crystal; space group; system; theory; out-of-plane displacement of outer hydrogen atoms (positive away from the slab centre) [Å]
C₁₂H₈MnN₄S₂(0 1 0) surface; C2/c; 4 H (out of MnH₄S₂) termination above 2 C, 2 C, 2 C, 2 C, 2 H, C₂N₂, 2 H, MnS₂ (out of MnH₄S₂) and 2 C; r²SCAN+rVV10; -0.10